| Formula | Symmetry | System | Theory | Ionization energy [eV] |
|---|---|---|---|---|
| AlGaInSb3 | No. 156 | (11-20) facet, film thickness 4.5 Å | DFT (PBE) | 4.9 |
| 2H-tungsten ditelluride | - | sheet, 3L | rev-vdW-DF2 | 4.9 |
| InAlAs2 | P3m1 | (11-20) surface, 6.2 Å film | HSEsol | 5.8 |
| ordered Mg0.5Zn0.5Cl2 | - | sheet | DFT-LDA | 8.1 |